Task: estimate the r2SCAN+rVV10 result for GeSbS (C2/m).
Answer: C11 47.4 GPa, C12 7.5 GPa, C13 14.0 GPa, C22 152 GPa, C23 7.6 GPa and C33 34.8 GPa

Task: estimate the r2SCAN+U result for orthorhombic Cr2 Mn1 O8 V1 (#65).
Answer: perceptual lightness L* 56, a* (CIELAB colour) 7, b* (CIELAB color) -11 and CIE 1976 a,b chroma 13

Task: estimate the DFT (r2SCAN) result for Sr3Ga2Sn3 (Cmcm).
Answer: Vzz at the Ga nucleus 1.68 ×10²¹ V/m², Ga quadrupolar asymmetry parameter ηQ 0.81, magnitude of e²qQ/h at the Ga site 6.95 MHz and Ga NQR frequency ν_NQR (highest line) 3.83 MHz

Task: estimate the DFT (r2SCAN) result for tetragonal Cu1 Mg1 Zr4 (#123) (remark: metallic, and in good metals electrons carry most of the heat).
Answer: Wiedemann–Franz estimate of κe at T = 300 K 11 W/m-K, B/G 2.18, vl 4.72 km/s, transverse sound velocity 2.52 km/s, average sound speed v_avg 2.82 km/s, Debye temperature (ΘD) 303 K and minimum lattice thermal conductivity κ_min 0.71 W/m-K

Q: What does r2SCAN+rVV10 shifted to the HSE06 gap give for hexagonal Cs1 Gd2 Rb1 S4 (#187)?
A: The refractive index in the long-wavelength limit is 2.19, the electronic dielectric constant is 4.78, the 589 nm refractive index is 2.29, the Δn (long-wavelength limit) is 0.079, the optical anisotropy Δn (589 nm) is 0.102 and the Abbe's number is 14.

Task: estimate the hybrid DFT (HSE06) result for rhombohedral F6 Mn1 Sn1 (#148).
Answer: maximum absolute local magnetic moment on Mn (atomic-sphere integration) 4.29 Bohr magnetons

Q: What does r2SCAN+U give for tetragonal Ca1 Cu1 F6 Ni1 (#102)?
A: The nearest-neighbour Cu–F distance is 1.93 Å, the nearest-neighbour Ni–F distance is 1.97 Å and the nearest-neighbour Ca–F distance is 2.17 Å.

Task: estimate the DFT (r2SCAN) result for Y3Mg2Ga (P-3m1).
Answer: Vzz at the Mg nucleus 0.01 ×10²¹ V/m², Vzz at the Ga nucleus 0.75 ×10²¹ V/m², Ga quadrupolar asymmetry parameter ηQ 0.00, magnitude of e²qQ/h at the Ga site 3.11 MHz and Ga NQR frequency ν_NQR (highest line) 1.56 MHz

Q: What does DFT (r2SCAN) give for Ba2LaThO6 (P21/c)?
A: The nearest-neighbour Th–O distance is 2.28 Å, the nearest-neighbour La–O distance is 2.39 Å and the nearest-neighbour Ba–O distance is 2.68 Å.

Task: estimate the r2SCAN+rVV10 result for K2AcBiTe4 (P2/m).
Answer: m*h,b 0.62 m0, hole eff. mass (8° from bc-plane normal) 1.1 m0 and effective hole mass along a direction tilted 8° from the c axis 3.1 m0

Q: What does DFT (r2SCAN) give for monoclinic In1 Pt6 Rh1 (#12)?
A: The mean Bader atomic volume of rhodium is 13.6 Å^3, the mean Bader atomic volume of platinum is 16.4 Å^3 and the mean Bader atomic volume of indium is 12.7 Å^3.

Task: estimate the r2SCAN shifted to the HSE06 gap result for FeAsTe (P21).
Answer: calculated absorption onset relative to the band gap 0.39 eV, direct absorption edge (α = 10 μm⁻¹) 1.74 eV, α_direct at λ = 589 nm 24 per μm and ideal PCE at 0.5 μm absorber thickness (direct transitions only) 21.8 %

Task: estimate the DFT (r2SCAN) result for CaZn2Ge2 (I4/mmm).
Answer: mean Bader atomic volume of calcium 14.6 Å^3, mean Bader atomic volume of zinc 16.3 Å^3 and mean Bader atomic volume of germanium 24.4 Å^3

Q: What does DFT (r2SCAN) give for tetragonal In3 Sc2 Zr1 (#123)?
A: The volume-normalised absorption cross-section of a small spherical particle in water over 400–700 nm is 14 μm²/μm³ and the volume-normalised absorption cross-section of a small spherical particle in water over 700–1350 nm is 7.2 μm²/μm³.

Task: estimate the r2SCAN+U result for rhombohedral Ac1 Co2 Cs2 O6 (#166).
Answer: D(EF) with spin-orbit interaction 0.38 per eV per atom

Q: What does r2SCAN+rVV10 give for monoclinic Cs2 S10 Sb2 Sn3 (#14)?
A: The Vzz at the Cs nucleus is -8.95 ×10²¹ V/m², the Cs quadrupolar asymmetry parameter ηQ is 0.06, the magnitude of e²qQ/h at the Cs site is 0.742 MHz, the Cs NQR frequency ν_NQR (highest line) is 0.159 MHz, the Vzz at the Sb nucleus is -26.9 ×10²¹ V/m² and the Sb quadrupolar asymmetry parameter ηQ is 0.35.